DFT results

r²SCAN+SOC predicts that Fe(C4H4N8)(SCN)2·2H2O (space group P-1, No. 2) has a r2SCAN gap with the coupling of 0.67 eV. r²SCAN+SOC predicts that Na2Sr3Cl8 (space group C2/m) has a r2SCAN gap with the coupling of 5.89 eV.